{"compound": "Ru(0001) (clean surface)", "system": "surface Ru atom (bonded to 9 Ru, and to Hf of the adsorbate; 0.1 Å above the adsorbate-free surface's top heavy atom) beside intact adsorbed Hf(MeCp)2Me(OMe), coverage 0.63 per nm²", "method": "PBEsol ΔSCF on r2SCAN+rVV10 geometries", "remark": "its lab check passed, but had no case like this; partly dissociated, with a bond stretched by over 18%; at best metastable, as a reacted form is lower", "core-level Ru 3d5/2 binding energy (from the Fermi level, calibrated to one measured line) [eV]": 279.67, "core-level Ru 3d5/2 binding-energy shift (relative to the substrate's own line) [eV]": -0.32}